DFT results

Q: What does DFT-r2SCAN give for CaRhP (space group I41md)?
A: The formation energy is -1.13 eV per atom.

Task: estimate the DFT-HSE06 result for Ta$_4$WCr (space group P4/mmm) (remark: doubtful: it includes the strain energy of another functional's geometry).
Answer: formation energy 0.11 eV per atom

Q: What does DFT-HSE06 give for MgTl2SiTeSe3 (space group Cm)?
A: The formation energy is -0.68 eV per atom.

Q: What does PET-OMAD-S (machine-learned potential) give for Zn3TeS2 (space group Cmc21)?
A: The formation energy is -0.66 eV per atom.

Task: estimate the DFT-HSE06 result for MgZn$_2$Se$_2$Te (space group Cm).
Answer: formation energy -0.94 eV per atom

Task: estimate the DFT-PBEsol result for ordered InP$_{0.75}$As$_{0.25}$ (space group P3m1).
Answer: formation energy -0.19 eV per atom

Task: estimate the DFT-PBEsol result for SrBiO3 (space group R-3).
Answer: formation energy -1.92 eV per atom

Q: What does MACE-MPA-0 (machine-learned potential) give for Ti$_2$NbNi$_3$Cu$_3$Al$_3$ (space group Imm2)?
A: The formation energy is -0.41 eV per atom.

Q: What does r2SCAN+rVV10 give for CsPo (space group P6$_3$/mmc) (remark: doubtful: it includes the strain energy of another functional's geometry)?
A: The formation energy is -0.91 eV per atom.

Q: What does SevenNet-l3i5 (machine-learned potential) give for MnPt$_2$Zn$_8$ (space group Immm) (remark: not the ground state)?
A: The formation energy is -0.26 eV per atom.

Q: What does DFT-HSE06 give for Sr3Sn2O7 (space group Cmcm) (remark: doubtful: it includes the strain energy of another functional's geometry)?
A: The formation energy is -2.41 eV per atom.

Task: estimate the vdW-DF-cx result for ordered Rb$_{0.8}$K$_{0.2}$I (space group I4/mmm) (remark: doubtful: it includes the strain energy of another functional's geometry).
Answer: formation energy -1.76 eV per atom

Task: estimate the DFT-PBEsol result for MnFe$_3$Co (space group Cm).
Answer: formation energy 0.06 eV per atom

Q: What does DFT-PBEsol give for Y3ScSb3Te (space group Amm2)?
A: The formation energy is -1.21 eV per atom.

Q: What does DFT-r2SCAN give for RbNaCdO$_2$ (space group C2/c)?
A: The formation energy is -1.31 eV per atom.

Q: What does DFT-r2SCAN give for Ag$_2$In (space group I4$_1$/amd)?
A: The formation energy is -0.03 eV per atom.